Computed values

1. Fe7Cr6 in R-3m, +2% biaxial strain in the (0001) plane, other dimensions held: PBEsol (remark: doubtful) density of electronic states g(E) within roughly 0.4 eV on either side of the Fermi level 1.370 states/eV per atom, spin polarization ratio near the Fermi energy 0.96 %, maximum local spin moment 1.182 Bohr magnetons, E(ε) − E(0) 14.81 meV/atom, mean in-plane stress (negative in compression) 10.52 GPa
2. In3Se3S in No. 166: r2SCAN density of electronic states g(E) within roughly 0.4 eV on either side of the Fermi level 0.324 states/eV per atom, modulus of rigidity (Hill average) 11.16 GPa, Young's modulus (Voigt–Reuss–Hill average) 31.35 GPa, C11 72.01 GPa, C12 43.91 GPa, C13 44.12 GPa
3. CdCr2Te4 in No. 227: PBEsol density of electronic states g(E) within roughly 0.4 eV on either side of the Fermi level 0.200 states/eV per atom, spin polarization ratio near the Fermi energy 54.55 %, maximum local spin moment 2.996 Bohr magnetons
4. InB7P6As2 in No. 156, -1.6% biaxial strain parallel to (0001): LDA density of electronic states g(E) within roughly 0.4 eV on either side of the Fermi level 0.107 states/eV per atom
5. Ta2VSnSe8 in No. 156: optB88-vdW density of electronic states g(E) within roughly 0.4 eV on either side of the Fermi level 0.497 states/eV per atom, spin polarization ratio near the Fermi energy 33.81 %, maximum local spin moment 1.390 Bohr magnetons
6. Nb4O5 in No. 137, -1.6% biaxial strain parallel to (110): PBEsol density of electronic states g(E) within roughly 0.4 eV on either side of the Fermi level 0.288 states/eV per atom, E(ε) − E(0) 8.872 meV/atom, mean in-plane stress (negative in compression) -7.485 GPa
7. TaV3O8 in No. 148: TM density of electronic states g(E) within roughly 0.4 eV on either side of the Fermi level 0.422 states/eV per atom, spin polarization ratio near the Fermi energy 99.09 %, maximum local spin moment 1.346 Bohr magnetons
8. Mn2CuAl5 in No. 38: HSE06 density of electronic states g(E) within roughly 0.4 eV on either side of the Fermi level 0.283 states/eV per atom, spin polarization ratio near the Fermi energy -13.23 %, maximum local spin moment 3.421 Bohr magnetons